crystal; method; shortest C-Rh distance (adsorbate C, surface Rh) [Å]; longest C-C bond length in the adsorbate [Å]; longest C–H bond in the adsorbed species [Å]
c-CCHCHCHCH/Rh(100); rev-vdW-DF2; 1.94; 1.47; 1.10